Computed values

* Au6In2Sn [C2/m]: r2SCAN electrons per atom (filled shells, Sn 5s) 1.7, band centre from the Fermi level (filled shells, Sn 5s) -7.28 eV, electrons per atom (filled shells, Sn 5p) 2.7, band centre from the Fermi level (filled shells, Sn 5p) -4.04 eV
* TaNiIrGa [I-4m2]: r2SCAN electrons per atom (filled shells, Ta 5d) 4.0, band centre from the Fermi level (filled shells, Ta 5d) -3.47 eV, electrons per atom (filled shells, Ni 3d) 8.8, band centre from the Fermi level (filled shells, Ni 3d) -2.45 eV, electrons per atom (filled shells, Ir 5d) 7.9, band centre from the Fermi level (filled shells, Ir 5d) -3.72 eV
* Fr2KNbTe4 [I-42m]: r²SCAN+rVV10 electrons per atom (filled shells, Te 5p) 4.7, band centre from the valence band top (filled shells, Te 5p) -1.17 eV
* AgCu2F4 [C2/c]: r²SCAN+U electrons per atom (filled shells, Ag 4d) 9.9, band centre from the valence band top (filled shells, Ag 4d) -2.13 eV, electrons per atom (filled shells, Cu 3d) 9.5, band centre from the valence band top (filled shells, Cu 3d) -3.08 eV, electrons per atom (filled shells, F 2p) 5.7, band centre from the valence band top (filled shells, F 2p) -5.38 eV
* PdZrTe2 [P21/c]: r²SCAN+rVV10 electrons per atom (filled shells, Pd 4d) 9.3, band centre from the Fermi level (filled shells, Pd 4d) -3.40 eV, electrons per atom (filled shells, Zr 4d) 2.9, band centre from the Fermi level (filled shells, Zr 4d) -2.70 eV, electrons per atom (filled shells, Te 5s) 1.8, band centre from the Fermi level (filled shells, Te 5s) -11.31 eV
* Mg2NiRhSb2 [Ibam]: r2SCAN electrons per atom (filled shells, Ni 3d) 9.0, band centre from the Fermi level (filled shells, Ni 3d) -1.89 eV, electrons per atom (filled shells, Rh 4d) 8.7, band centre from the Fermi level (filled shells, Rh 4d) -2.78 eV, electrons per atom (filled shells, Sb 5s) 1.7, band centre from the Fermi level (filled shells, Sb 5s) -10.10 eV
* CaSc2VO6 [P1]: r²SCAN+U electrons per atom (filled shells, Sc 3d) 1.2, band centre from the valence band top (filled shells, Sc 3d) -3.76 eV, electrons per atom (filled shells, V 3d) 2.9, band centre from the valence band top (filled shells, V 3d) -3.45 eV, electrons per atom (filled shells, O 2p) 5.0, band centre from the valence band top (filled shells, O 2p) -3.27 eV
* brownmillerite Ca2MnGaO5 [Pnma]: r²SCAN+U electrons per atom (filled shells, Mn 3d) 4.9, band centre from the Fermi level (filled shells, Mn 3d) -4.04 eV, electrons per atom (filled shells, Ga 4s) 0.5, band centre from the Fermi level (filled shells, Ga 4s) -6.88 eV, electrons per atom (filled shells, Ga 4p) 0.8, band centre from the Fermi level (filled shells, Ga 4p) -4.61 eV
* La2MgWO6 [P-1]: r²SCAN+U electrons per atom (filled shells, O 2p) 5.0, band centre from the valence band top (filled shells, O 2p) -4.17 eV
* Sr5Mg2Sb5F [Cmcm]: r²SCAN+rVV10 electrons per atom (filled shells, Sb 5s) 1.8, band centre from the Fermi level (filled shells, Sb 5s) -8.77 eV, electrons per atom (filled shells, Sb 5p) 4.7, band centre from the Fermi level (filled shells, Sb 5p) -1.88 eV, electrons per atom (filled shells, F 2p) 5.8, band centre from the Fermi level (filled shells, F 2p) -6.28 eV
* HfRh2IrB [P4/mmm]: r2SCAN electrons per atom (filled shells, B 2p) 2.5, band centre from the Fermi level (filled shells, B 2p) -5.75 eV
* K2Na2IO6 [C2/m]: r2SCAN electrons per atom (filled shells, K 3p) 6.0, band centre from the valence band top (filled shells, K 3p) -11.96 eV, electrons per atom (filled shells, I 5p) 1.4, band centre from the valence band top (filled shells, I 5p) -5.46 eV, electrons per atom (filled shells, O 2p) 5.0, band centre from the valence band top (filled shells, O 2p) -1.86 eV
* C13H12N2O4S2 [P-1]: r²SCAN+rVV10 electrons per atom (filled shells, N 2p) 3.3, band centre from the valence band top (filled shells, N 2p) -4.41 eV, electrons per atom (filled shells, S 3p) 3.8, band centre from the valence band top (filled shells, S 3p) -3.43 eV
* C5H8N4O2 [Pca21]: r²SCAN+rVV10 electrons per atom (filled shells, N 2p) 3.3, band centre from the valence band top (filled shells, N 2p) -3.81 eV
* PdSnTe3 [P21/m]: r²SCAN+rVV10 electrons per atom (filled shells, Pd 4d) 9.1, band centre from the Fermi level (filled shells, Pd 4d) -3.99 eV, electrons per atom (filled shells, Sn 5s) 1.8, band centre from the Fermi level (filled shells, Sn 5s) -6.53 eV, electrons per atom (filled shells, Sn 5p) 2.1, electrons per atom (filled shells, Te 5s) 1.8
* Ba6Sb2AsSe [P21/c]: r²SCAN+rVV10 electrons per atom (filled shells, As 4s) 1.8, band centre from the Fermi level (filled shells, As 4s) -9.86 eV, electrons per atom (filled shells, As 4p) 5.0, band centre from the Fermi level (filled shells, As 4p) -1.93 eV, electrons per atom (filled shells, Se 4p) 5.5, band centre from the Fermi level (filled shells, Se 4p) -3.65 eV
* Mn2ZrGe4O12 [P4/nbm]: r²SCAN+U electrons per atom (filled shells, Ge 4p) 1.0, band centre from the valence band top (filled shells, Ge 4p) -5.91 eV, electrons per atom (filled shells, O 2p) 5.1, band centre from the valence band top (filled shells, O 2p) -4.19 eV
* Ca2AuSi [R3m]: r²SCAN+rVV10 electrons per atom (filled shells, Au 5d) 9.7, band centre from the Fermi level (filled shells, Au 5d) -5.59 eV, electrons per atom (filled shells, Si 3p) 3.9, band centre from the Fermi level (filled shells, Si 3p) -2.71 eV
* Ba4PdAu [P4/mmm]: r2SCAN electrons per atom (filled shells, Ba 5p) 6.0, band centre from the Fermi level (filled shells, Ba 5p) -14.62 eV, electrons per atom (filled shells, Pd 4d) 9.7, band centre from the Fermi level (filled shells, Pd 4d) -2.90 eV, electrons per atom (filled shells, Au 5d) 9.8, band centre from the Fermi level (filled shells, Au 5d) -4.84 eV
* Y2IrZn [Fm-3m]: r2SCAN electrons per atom (filled shells, Y 4d) 2.3, band centre from the Fermi level (filled shells, Y 4d) -2.33 eV, electrons per atom (filled shells, Ir 5d) 8.1, band centre from the Fermi level (filled shells, Ir 5d) -2.52 eV, electrons per atom (filled shells, Zn 3d) 9.9, band centre from the Fermi level (filled shells, Zn 3d) -7.51 eV
* Sc3AgAl3Sn2 [P-62m]: r2SCAN electrons per atom (filled shells, Sc 3d) 1.9, band centre from the Fermi level (filled shells, Sc 3d) -1.92 eV, electrons per atom (filled shells, Ag 4d) 9.7, band centre from the Fermi level (filled shells, Ag 4d) -6.40 eV, electrons per atom (filled shells, Al 3p) 2.4, band centre from the Fermi level (filled shells, Al 3p) -3.71 eV
* Pt3Ag5 [C2/m]: r2SCAN electrons per atom (filled shells, Pt 5d) 9.1, band centre from the Fermi level (filled shells, Pt 5d) -2.89 eV, electrons per atom (filled shells, Ag 4d) 9.9, band centre from the Fermi level (filled shells, Ag 4d) -4.65 eV
* Rb4AgCd3F12 [Im-3m]: r2SCAN electrons per atom (filled shells, Rb 4p) 6.0, band centre from the valence band top (filled shells, Rb 4p) -9.23 eV, electrons per atom (filled shells, Ag 4d) 9.3, band centre from the valence band top (filled shells, Ag 4d) -2.81 eV, electrons per atom (filled shells, Cd 4d) 9.9, band centre from the valence band top (filled shells, Cd 4d) -6.35 eV
* Sr3Ca2LaTe6 [C2/m]: r²SCAN+rVV10 electrons per atom (filled shells, La 5d) 2.1, electrons per atom (filled shells, La 4f) 0.2, band centre from the Fermi level (filled shells, La 4f) -2.98 eV, electrons per atom (filled shells, Te 5s) 1.8, band centre from the Fermi level (filled shells, Te 5s) -12.10 eV, electrons per atom (filled shells, Te 5p) 5.2
* Ca2Ni3CuSb4 [P-4m2]: r2SCAN electrons per atom (filled shells, Sb 5p) 4.0, band centre from the Fermi level (filled shells, Sb 5p) -3.63 eV
* La2Au4Zn3Ga [P-4m2]: r2SCAN electrons per atom (filled shells, La 5d) 2.3, band centre from the Fermi level (filled shells, La 5d) -2.45 eV, electrons per atom (filled shells, La 4f) 0.2, band centre from the Fermi level (filled shells, La 4f) -1.86 eV, electrons per atom (filled shells, Au 5d) 9.7, band centre from the Fermi level (filled shells, Au 5d) -4.98 eV
* CuAgGa [C2/m]: r2SCAN electrons per atom (filled shells, Cu 3d) 9.7, band centre from the Fermi level (filled shells, Cu 3d) -3.42 eV, electrons per atom (filled shells, Ag 4d) 9.8, band centre from the Fermi level (filled shells, Ag 4d) -5.19 eV, electrons per atom (filled shells, Ga 4s) 1.3, band centre from the Fermi level (filled shells, Ga 4s) -6.56 eV
* Hf2NiGa3 [Cm]: r2SCAN electrons per atom (filled shells, Ga 4p) 2.4, band centre from the Fermi level (filled shells, Ga 4p) -3.50 eV
* Ca3Rh2H [C2/c]: r2SCAN electrons per atom (filled shells, Rh 4d) 8.9, band centre from the Fermi level (filled shells, Rh 4d) -1.87 eV, electrons per atom (filled shells, H 1s) 1.3, band centre from the Fermi level (filled shells, H 1s) -5.72 eV
* GdPdHg [P-62m]: r2SCAN electrons per atom (filled shells, Hg 5d) 9.9, band centre from the Fermi level (filled shells, Hg 5d) -7.77 eV
* Nb3Mn2Al3 [Immm]: r2SCAN electrons per atom (filled shells, Nb 4d) 4.4, band centre from the Fermi level (filled shells, Nb 4d) -2.23 eV, electrons per atom (filled shells, Mn 3d) 5.7, band centre from the Fermi level (filled shells, Mn 3d) -2.48 eV, electrons per atom (filled shells, Al 3p) 2.3, band centre from the Fermi level (filled shells, Al 3p) -3.19 eV
* CeYS3 [Pnma]: r2SCAN electrons per atom (filled shells, Ce 5d) 1.8, electrons per atom (filled shells, Ce 4f) 1.2, band centre from the valence band top (filled shells, Ce 4f) -0.41 eV, electrons per atom (filled shells, Y 4d) 1.7, electrons per atom (filled shells, S 3p) 4.7, band centre from the valence band top (filled shells, S 3p) -3.16 eV